First-principles data

Task: estimate the r²SCAN result for NaBBr4 in I-42m, No. 121.
Answer: magnetic moment 0.00 μB per atom

Task: estimate the r²SCAN result for Ra4BiS5 in I4/m.
Answer: magnetic moment 0.00 μB per atom

Task: estimate the HSE06+D3 result for PTeI in R3m, No. 160.
Answer: magnetic moment 0.00 μB per atom

Q: What does r2SCAN+rVV10 give for NaCaBiSe3 in Cc?
A: The magnetic moment is 0.00 μB per atom.